{"compound": "La₂Pd₆Al", "system": "thin film exposing the (101̄0) face, ≈10-Å-thick layer, indices in the ordered crystal's lattice basis", "method": "r²SCAN", "work function Φ [eV]": 3.27}
{"compound": "IrCo₄Pt", "space_group": "P3̄m1", "method": "PET-OMat-S (machine-learned potential)", "single-crystal elastic constant C44 [GPa]": 88.61, "VRH Poisson's ratio": 0.281, "aggregate compressional wave velocity V_P [km s⁻¹]": 5.149, "v_t (polycrystal) [km s⁻¹]": 2.841, "θ_D from the mean sound velocity [K]": 404.9}